Simulation summary

[r2SCAN, of the electrons alone, at long wavelengths] NaCd₂AlTe₄ (Pmn2₁, orthorhombic): optical anisotropy Δn = 0.017, refractive index = 2.479
[r2SCAN+rVV10] MgIn₂SiP₄ (I-4, tetragonal): shear modulus = 36 GPa, E = 93 GPa
[r2SCAN] BePdSe₂(100) slab (P4₂/mmc, tetragonal): surface energy = 0.73 J m⁻²
[HSE06] ZnGe₇As₂ (I-4m2, tetragonal): calculated electronic band gap = 0.16 eV
[Meep, on r2SCAN] Ca₄Tb₂Pb₂CO (P4/mmm, tetragonal): WGP ER (λ = 365 nm) = 33.2 dB, transmittance of the wire-grid polariser at a wavelength of 365 nm = 64 %
[r2SCAN+U] Zr₂TiO₃ (P-62m, hexagonal): shear modulus = 128 GPa, E = 319 GPa
[r2SCAN] Cu₂FeSiSe₄ (I-42m, tetragonal): largest atomic magnetic moment = 3.28 μ_B, magnetisation μ0M = 0.00 T, FM stabilisation energy against the most favourable competing order = -15 meV per magnetic atom
[r2SCAN] Zn(OH)₂·H₂O (Cc, monoclinic): E_f = -1.18 eV/atom
[r2SCAN] CaY₅P₂S₄ (P-3m1, trigonal): atomic volume = 22.0 A^3/atom
[HSE06] K₄ZnMnV₄O₁₄ (P-4, tetragonal), temperature: 300: τ_4ph⁻¹/τ_tot⁻¹ for heat-carrying phonons at T = 300 K (HSE06, Boltzmann equation) = 32.1 %, mean free path above which phonons carry half of the heat at 300 K (Boltzmann transport, HSE06) = 3.1 nm
[HSE06] Ca₄DyO₅ (I4/m, tetragonal) (remark: 4f moments left out): total magnetic moment per atom = 0.00 Bohr magnetons per atom
[r2SCAN] CsNi₂Te₂ (I4/mmm, tetragonal): transport spin polarisation Pt (negative for minority spin) = 0.00 %, smallest principal value of the plasma frequency tensor = 0.39 eV, largest principal plasma frequency = 3.65 eV, ρλ product = 19.8 10⁻¹⁶ Ω m², best-axis resistivity scaling figure of merit ρ0 × λ = 13.3 10⁻¹⁶ Ω m², √⟨v_F²⟩ = 3.56 10⁵ m/s